{"compound": "β-Si3N4", "space_group": "P63/m", "system": "As-on-Si substitution, charge -1", "method": "DFT-r2SCAN", "mean Bader charge per atom for 3 N atoms lying 1.7 Å from the defect center [e]": -2.01, "N Bader charge (one atom, 2.6 Å from the defect center) [e]": -2.21, "mean Bader charge per atom for 6 Si atoms lying 2.9 Å from the defect center [e]": 3.08, "N Bader charge (one atom, 2.9 Å from the defect center) [e]": -2.29, "Si Bader charge (one atom, 3.6 Å from the defect center) [e]": 3.07, "mean Bader charge per atom for 2 N atoms lying 3.6 Å from the defect center [e]": -2.31}
{"compound": "TMS-functionalized α-cristobalite SiO2(101) with 2.4 O-TMS and 2.4 OH per nm²", "system": "N atom (in C2H6N; bonded to 2 C, and to C of the surface) of reacted Sn(NMe2)4 (split into C4H12N2Sn (with no bond to the surface), C2H6N (on Si) and C3H9N (with CH3 from the slab, with no bond to the surface)), coverage 0.61 per nm²", "method": "r2SCAN on r2SCAN+rVV10 geometries", "remark": "one of several forms of this termination; other products may be lower", "ground-state QTAIM charge of N [e]": -1.15, "final-state partial charge on N from Bader analysis, including the charge of the core hole [e]": -1.16, "Bader electrons gained by the adsorbate upon core-hole creation (overestimates the charge transfer)": 0.35}